We ran r²SCAN+rVV10 on a free-standing (11-20) film of 8 cation layers cut from wurtzite (P63mc) ZnO (bare) (remark: not checked against measurements) and found that its surface stress along the cell's 5.20 Å edge (positive if tensile) is -0.80 N/m, its surface stress perpendicular to the cell's 5.20 Å edge (positive if tensile) is -0.30 N/m and its magnitude of the shear surface stress along the cell's 5.20 Å edge is 0.00 N/m.

We ran r²SCAN+rVV10 on a freestanding HfO2 membrane with (100) faces and 4 cation layers, derived from the centrosymmetric Pbcn polymorph (indexed on a 4.9 × 5.7 × 5.2 Å cell, bare) (remark: not checked against measurements) and found that its surface stress along the cell's 5.20 Å edge (positive if tensile) is -3.97 N/m, its surface stress perpendicular to the cell's 5.20 Å edge (positive if tensile) is -0.76 N/m and its magnitude of the shear surface stress along the cell's 5.20 Å edge is 0.00 N/m.